SCAN0 predicts that CdZnI3Br (space group P1, triclinic) has a computed minimum direct band gap of 4.442 eV.
HSE06 predicts that InAl2GaAsSb3 (space group Pm, monoclinic) has a computed minimum direct band gap of 0.770 eV.
HSE06 predicts that MgCd2Be2Te5 (space group I-4m2, tetragonal) has a computed minimum direct band gap of 2.457 eV.
B3PW91 gives K2PdSe2 (space group Immm, orthorhombic) a computed minimum direct band gap of 2.692 eV.
HSE06 gives Ag2AlBO4 (space group I-4) a computed minimum direct band gap of 2.866 eV.
vdW-DF3-opt1 predicts that ordered Si0.5Ge0.5 (space group P3m1, trigonal) has a computed minimum direct band gap of 0.622 eV.
AM05 predicts that Mg2ZnO3 (space group I4/mmm) (+2.4% uniaxial strain along [110], other dimensions held) has a computed minimum direct band gap of 3.054 eV.
LC-ωPBE predicts that Sr2ScBiO6 (space group R-3, rhombohedral) has a computed minimum direct band gap of 9.803 eV.
LDA gives thallium niobate (space group P4mm, tetragonal) (remark: doubtful: the result may owe much to the strain of another method's geometry) a computed minimum direct band gap of 2.542 eV.
HSE06 predicts that ordered In0.5Al0.5P (space group I-42d, tetragonal) (ε_biax = +3% in the (001) plane, all other strains zero) has a computed minimum direct band gap of 2.145 eV, a strain energy of 21.56 meV per atom and an avg. in-plane stress (+ = tension) of 4.731 GPa. In experiments on In0.5Al0.5P (alloy, F-43m), the smallest direct gap is 2.61 eV (film, 6e+17 carriers per cm³, p-type cladding layer in laser structure, photoreflectance).
TASK predicts that SnTiO3 (space group P21/m, monoclinic) ((010) plane strained biaxially by +1.2%) has a computed minimum direct band gap of 2.866 eV.
HSE06 gives CaZn7O8 (space group P3m1, trigonal) a computed minimum direct band gap of 2.819 eV.
r2SCAN-L gives InAl3P2As2 (space group R3m, rhombohedral) ((0001) plane strained biaxially by -1%) a computed minimum direct band gap of 1.996 eV.
evGW0@r2SCAN gives PNO (space group Cc, monoclinic) a computed minimum direct band gap of 8.616 eV.
TM gives Cs2Na2TiTe4 (space group C222, orthorhombic) a computed minimum direct band gap of 1.540 eV.
rVV10 predicts that SnSeS4 (space group P2/m, monoclinic) (at p = 2 GPa) has a computed minimum direct band gap of 1.214 eV.
HSE12 gives Ba3SrHf4O12 (space group Amm2) a computed minimum direct band gap of 5.904 eV.
rVV10 gives lithium hafnium chloride (space group R-3, rhombohedral) (-2% strain applied along the [11-20] axis) a computed minimum direct band gap of 4.047 eV.
PBEsol+D3(BJ) predicts that bismuth(III) oxide (space group R-3c, rhombohedral) has a computed minimum direct band gap of 2.621 eV. In experiments on Bi2O3 (β, tetragonal, P-421c), the band gap is 2.58 eV.
HSE06 predicts that Rb3AuI2 (space group I4/mmm, tetragonal) has a computed minimum direct band gap of 3.510 eV, a VRH shear modulus G of 4.97 GPa, a Hill Young's modulus E_H of 12.70 GPa, a single-crystal elastic constant C11 of 15.90 GPa, a single-crystal elastic constant C12 of 9.91 GPa and a single-crystal elastic constant C13 of 3.02 GPa.
LDA gives Al6AsSb5 (space group P3m1, trigonal) (constrained to the Ga6AsSb5 lattice) a computed minimum direct band gap of 0.462 eV.
HISS+SOC gives Na2NiSnTe4 (space group I-4) a computed minimum direct band gap of 1.066 eV and a hole effective mass m_h* harmonically averaged over directions of 0.700 m₀.
PBEsol gives BaGaBi (space group P3m1, trigonal) a computed minimum direct band gap of 0.591 eV.
mBJ gives rutile tin dioxide (space group P42/mnm, tetragonal) (-1.2% strain applied along the [100] axis) a computed minimum direct band gap of 2.682 eV. Experimentally, unstrained SnO2 (P42/mnm) has a band gap of 3.6 eV (bulk).